Calculated properties

1. gaseous CBr3, name: tribromomethyl radical: binary-encounter-Bethe (BEB) theory on G0W0 levels//ωB97X-D3(BJ) (remark: not checked against measurements) electron collisional ionisation rate coefficient in a Maxwellian plasma with kT_e = 2 eV 5.2e-16 m³/s, electron collisional ionisation rate coefficient in a Maxwellian plasma with kT_e = 3 eV 4e-15 m³/s, electron collisional ionisation rate coefficient in a Maxwellian plasma with kT_e = 5 eV 2.4e-14 m³/s, electron collisional ionisation rate coefficient in a Maxwellian plasma with kT_e = 10 eV 1.2e-13 m³/s
2. gaseous Cu(hfac), name: (hexafluoroacetylacetonato)copper: binary-encounter-Bethe (BEB) theory on Hartree-Fock orbitals with an ωB97M-V threshold (remark: not checked against measurements; its ionization threshold is unsure) electron collisional ionisation rate coefficient in a Maxwellian plasma with kT_e = 2 eV 1.7e-16 m³/s
3. gaseous ScCl2Br, name: bromodichloroscandium: binary-encounter-Bethe (BEB) theory on G0W0 levels//ωB97X-D3(BJ) (remark: not checked against measurements) electron collisional ionisation rate coefficient in a Maxwellian plasma with kT_e = 2 eV 3.2e-16 m³/s, electron collisional ionisation rate coefficient in a Maxwellian plasma with kT_e = 3 eV 3.1e-15 m³/s, electron collisional ionisation rate coefficient in a Maxwellian plasma with kT_e = 5 eV 2.1e-14 m³/s, electron collisional ionisation rate coefficient in a Maxwellian plasma with kT_e = 10 eV 1.1e-13 m³/s
4. gaseous ZrCl(NH2)2, name: diamidochlorozirconium: binary-encounter-Bethe (BEB) theory on G0W0 levels//ωB97X-D3(BJ) (remark: not checked against measurements) electron collisional ionisation rate coefficient in a Maxwellian plasma with kT_e = 2 eV 1.1e-15 m³/s, electron collisional ionisation rate coefficient in a Maxwellian plasma with kT_e = 3 eV 5.7e-15 m³/s, electron collisional ionisation rate coefficient in a Maxwellian plasma with kT_e = 5 eV 2.8e-14 m³/s, electron collisional ionisation rate coefficient in a Maxwellian plasma with kT_e = 10 eV 1.2e-13 m³/s
5. gaseous BrF2, name: bromine difluoride: binary-encounter-Bethe (BEB) theory on G0W0 levels//ωB97X-D3(BJ) (remark: not checked against measurements) electron collisional ionisation rate coefficient in a Maxwellian plasma with kT_e = 2 eV 4.3e-17 m³/s, electron collisional ionisation rate coefficient in a Maxwellian plasma with kT_e = 3 eV 5.2e-16 m³/s, electron collisional ionisation rate coefficient in a Maxwellian plasma with kT_e = 5 eV 4.7e-15 m³/s, electron collisional ionisation rate coefficient in a Maxwellian plasma with kT_e = 10 eV 3.1e-14 m³/s
6. gaseous TaF5(OH2), name: aquapentafluorotantalum: binary-encounter-Bethe (BEB) theory on Hartree-Fock orbitals with an ωB97M-V threshold (remark: not checked against measurements) electron collisional ionisation rate coefficient in a Maxwellian plasma with kT_e = 2 eV 1.1e-17 m³/s, electron collisional ionisation rate coefficient in a Maxwellian plasma with kT_e = 3 eV 2.5e-16 m³/s
7. gaseous RuOF, name: fluorooxoruthenium: binary-encounter-Bethe (BEB) theory on G0W0 levels//ωB97X-D3(BJ) (remark: not checked against measurements; a ground state's spin is unsure) electron collisional ionisation rate coefficient in a Maxwellian plasma with kT_e = 2 eV 2.4e-16 m³/s, electron collisional ionisation rate coefficient in a Maxwellian plasma with kT_e = 3 eV 1.8e-15 m³/s, electron collisional ionisation rate coefficient in a Maxwellian plasma with kT_e = 5 eV 1.1e-14 m³/s, electron collisional ionisation rate coefficient in a Maxwellian plasma with kT_e = 10 eV 5.4e-14 m³/s
8. gaseous InH2(NEtMe), name: (ethylmethylamido)dihydridoindium: binary-encounter-Bethe (BEB) theory on G0W0 levels//ωB97X-D3(BJ) (remark: not checked against measurements) electron collisional ionisation rate coefficient in a Maxwellian plasma with kT_e = 2 eV 6.1e-16 m³/s, electron collisional ionisation rate coefficient in a Maxwellian plasma with kT_e = 3 eV 4.2e-15 m³/s, electron collisional ionisation rate coefficient in a Maxwellian plasma with kT_e = 5 eV 2.5e-14 m³/s, electron collisional ionisation rate coefficient in a Maxwellian plasma with kT_e = 10 eV 1.2e-13 m³/s
9. gaseous SnF2Br, name: bromodifluorotin: binary-encounter-Bethe (BEB) theory on G0W0 levels//ωB97X-D3(BJ) (remark: not checked against measurements) electron collisional ionisation rate coefficient in a Maxwellian plasma with kT_e = 2 eV 1.6e-16 m³/s, electron collisional ionisation rate coefficient in a Maxwellian plasma with kT_e = 3 eV 1.6e-15 m³/s, electron collisional ionisation rate coefficient in a Maxwellian plasma with kT_e = 5 eV 1.1e-14 m³/s, electron collisional ionisation rate coefficient in a Maxwellian plasma with kT_e = 10 eV 6.3e-14 m³/s
10. gaseous CuEt, name: ethylcopper: binary-encounter-Bethe (BEB) theory on G0W0 levels//ωB97X-D3(BJ) (remark: not checked against measurements) electron collisional ionisation rate coefficient in a Maxwellian plasma with kT_e = 2 eV 4.2e-16 m³/s, electron collisional ionisation rate coefficient in a Maxwellian plasma with kT_e = 3 eV 2.8e-15 m³/s, electron collisional ionisation rate coefficient in a Maxwellian plasma with kT_e = 5 eV 1.6e-14 m³/s, electron collisional ionisation rate coefficient in a Maxwellian plasma with kT_e = 10 eV 7.5e-14 m³/s
11. gaseous Cu(nacnac)(SMe2), name: (dimethyl sulfide)(N,N'-dimethyl-2,4-pentanediiminato)copper: binary-encounter-Bethe (BEB) theory on Hartree-Fock orbitals with an ωB97M-V threshold (remark: not checked against measurements) electron collisional ionisation rate coefficient in a Maxwellian plasma with kT_e = 2 eV 1.8e-15 m³/s, electron collisional ionisation rate coefficient in a Maxwellian plasma with kT_e = 3 eV 9.1e-15 m³/s, electron collisional ionisation rate coefficient in a Maxwellian plasma with kT_e = 5 eV 4.5e-14 m³/s, electron collisional ionisation rate coefficient in a Maxwellian plasma with kT_e = 10 eV 2.2e-13 m³/s
12. gaseous Ir(iPr-amd)(C2H4), name: (N,N'-diisopropylacetamidinato)(ethylene)iridium: binary-encounter-Bethe (BEB) theory on G0W0 levels//ωB97X-D3(BJ) (remark: not checked against measurements) electron collisional ionisation rate coefficient in a Maxwellian plasma with kT_e = 2 eV 3.3e-15 m³/s, electron collisional ionisation rate coefficient in a Maxwellian plasma with kT_e = 3 eV 1.7e-14 m³/s, electron collisional ionisation rate coefficient in a Maxwellian plasma with kT_e = 5 eV 8e-14 m³/s, electron collisional ionisation rate coefficient in a Maxwellian plasma with kT_e = 10 eV 3.4e-13 m³/s
13. gaseous TiMeF2, name: difluoro(methyl)titanium: binary-encounter-Bethe (BEB) theory on G0W0 levels//ωB97X-D3(BJ) (remark: not checked against measurements) electron collisional ionisation rate coefficient in a Maxwellian plasma with kT_e = 2 eV 1.6e-16 m³/s, electron collisional ionisation rate coefficient in a Maxwellian plasma with kT_e = 3 eV 1.3e-15 m³/s, electron collisional ionisation rate coefficient in a Maxwellian plasma with kT_e = 5 eV 9.5e-15 m³/s, electron collisional ionisation rate coefficient in a Maxwellian plasma with kT_e = 10 eV 5.4e-14 m³/s
14. gaseous CrCp2, name: bis(cyclopentadienyl)chromium: binary-encounter-Bethe (BEB) theory on G0W0 levels//ωB97X-D3(BJ) (remark: not checked against measurements) electron collisional ionisation rate coefficient in a Maxwellian plasma with kT_e = 2 eV 2e-15 m³/s, electron collisional ionisation rate coefficient in a Maxwellian plasma with kT_e = 3 eV 1.1e-14 m³/s, electron collisional ionisation rate coefficient in a Maxwellian plasma with kT_e = 5 eV 5.2e-14 m³/s, electron collisional ionisation rate coefficient in a Maxwellian plasma with kT_e = 10 eV 2.3e-13 m³/s
15. gaseous Hf(CH2SiMe3)Cl3, name: trichloro(trimethylsilylmethyl)hafnium: binary-encounter-Bethe (BEB) theory on G0W0 levels//ωB97X-D3(BJ) (remark: not checked against measurements) electron collisional ionisation rate coefficient in a Maxwellian plasma with kT_e = 2 eV 5.7e-16 m³/s, electron collisional ionisation rate coefficient in a Maxwellian plasma with kT_e = 3 eV 5.5e-15 m³/s, electron collisional ionisation rate coefficient in a Maxwellian plasma with kT_e = 5 eV 4e-14 m³/s, electron collisional ionisation rate coefficient in a Maxwellian plasma with kT_e = 10 eV 2.1e-13 m³/s
16. gaseous HfOI2, name: diiodooxohafnium: binary-encounter-Bethe (BEB) theory on G0W0 levels//ωB97X-D3(BJ) (remark: not checked against measurements) electron collisional ionisation rate coefficient in a Maxwellian plasma with kT_e = 2 eV 6.8e-16 m³/s, electron collisional ionisation rate coefficient in a Maxwellian plasma with kT_e = 3 eV 5.3e-15 m³/s, electron collisional ionisation rate coefficient in a Maxwellian plasma with kT_e = 5 eV 3.1e-14 m³/s, electron collisional ionisation rate coefficient in a Maxwellian plasma with kT_e = 10 eV 1.4e-13 m³/s
17. gaseous ZrS, name: zirconium monosulfide: binary-encounter-Bethe (BEB) theory on G0W0 levels//ωB97X-D3(BJ) (remark: not checked against measurements; a ground state's spin is unsure; spin-contaminated) electron collisional ionisation rate coefficient in a Maxwellian plasma with kT_e = 2 eV 1.8e-15 m³/s, electron collisional ionisation rate coefficient in a Maxwellian plasma with kT_e = 3 eV 8.7e-15 m³/s, electron collisional ionisation rate coefficient in a Maxwellian plasma with kT_e = 5 eV 3.6e-14 m³/s, electron collisional ionisation rate coefficient in a Maxwellian plasma with kT_e = 10 eV 1.2e-13 m³/s
18. gaseous TaS, name: tantalum monosulfide: binary-encounter-Bethe (BEB) theory on G0W0 levels//ωB97X-D3(BJ) (remark: not checked against measurements; a ground state's spin is unsure) electron collisional ionisation rate coefficient in a Maxwellian plasma with kT_e = 2 eV 1.3e-15 m³/s, electron collisional ionisation rate coefficient in a Maxwellian plasma with kT_e = 3 eV 7e-15 m³/s, electron collisional ionisation rate coefficient in a Maxwellian plasma with kT_e = 5 eV 3.1e-14 m³/s, electron collisional ionisation rate coefficient in a Maxwellian plasma with kT_e = 10 eV 1.1e-13 m³/s
19. gaseous VCl2, name: vanadium dichloride: binary-encounter-Bethe (BEB) theory on G0W0 levels//ωB97X-D3(BJ) (remark: not checked against measurements) electron collisional ionisation rate coefficient in a Maxwellian plasma with kT_e = 2 eV 2.4e-16 m³/s, electron collisional ionisation rate coefficient in a Maxwellian plasma with kT_e = 3 eV 2.2e-15 m³/s, electron collisional ionisation rate coefficient in a Maxwellian plasma with kT_e = 5 eV 1.5e-14 m³/s, electron collisional ionisation rate coefficient in a Maxwellian plasma with kT_e = 10 eV 7.8e-14 m³/s
20. gaseous Ag(Me-amd), name: (N,N'-dimethylacetamidinato)silver: binary-encounter-Bethe (BEB) theory on G0W0 levels//ωB97X-D3(BJ) (remark: not checked against measurements) electron collisional ionisation rate coefficient in a Maxwellian plasma with kT_e = 2 eV 1.3e-15 m³/s, electron collisional ionisation rate coefficient in a Maxwellian plasma with kT_e = 3 eV 7.4e-15 m³/s, electron collisional ionisation rate coefficient in a Maxwellian plasma with kT_e = 5 eV 3.8e-14 m³/s, electron collisional ionisation rate coefficient in a Maxwellian plasma with kT_e = 10 eV 1.8e-13 m³/s
21. gaseous Ru(C2H4)(CO)2, name: dicarbonyl(ethylene)ruthenium: binary-encounter-Bethe (BEB) theory on G0W0 levels//ωB97X-D3(BJ) (remark: not checked against measurements) electron collisional ionisation rate coefficient in a Maxwellian plasma with kT_e = 2 eV 8.9e-16 m³/s, electron collisional ionisation rate coefficient in a Maxwellian plasma with kT_e = 3 eV 5.5e-15 m³/s, electron collisional ionisation rate coefficient in a Maxwellian plasma with kT_e = 5 eV 2.9e-14 m³/s, electron collisional ionisation rate coefficient in a Maxwellian plasma with kT_e = 10 eV 1.4e-13 m³/s
22. gaseous PCl2Br, name: bromodichlorophosphine: binary-encounter-Bethe (BEB) theory on G0W0 levels//ωB97X-D3(BJ) (remark: not checked against measurements) electron collisional ionisation rate coefficient in a Maxwellian plasma with kT_e = 2 eV 3.4e-16 m³/s, electron collisional ionisation rate coefficient in a Maxwellian plasma with kT_e = 3 eV 3.1e-15 m³/s, electron collisional ionisation rate coefficient in a Maxwellian plasma with kT_e = 5 eV 2.1e-14 m³/s, electron collisional ionisation rate coefficient in a Maxwellian plasma with kT_e = 10 eV 1.1e-13 m³/s
23. gaseous Si(NHMe), name: (methylamido)silicon: binary-encounter-Bethe (BEB) theory on G0W0 levels//ωB97X-D3(BJ) (remark: not checked against measurements) electron collisional ionisation rate coefficient in a Maxwellian plasma with kT_e = 2 eV 1e-15 m³/s, electron collisional ionisation rate coefficient in a Maxwellian plasma with kT_e = 3 eV 5e-15 m³/s, electron collisional ionisation rate coefficient in a Maxwellian plasma with kT_e = 5 eV 2.2e-14 m³/s, electron collisional ionisation rate coefficient in a Maxwellian plasma with kT_e = 10 eV 8.6e-14 m³/s
24. gaseous dmap, name: 1-dimethylamino-2-propoxyl radical: binary-encounter-Bethe (BEB) theory on Hartree-Fock orbitals with an ωB97M-V threshold (remark: not checked against measurements) electron collisional ionisation rate coefficient in a Maxwellian plasma with kT_e = 2 eV 3.7e-16 m³/s, electron collisional ionisation rate coefficient in a Maxwellian plasma with kT_e = 3 eV 2.7e-15 m³/s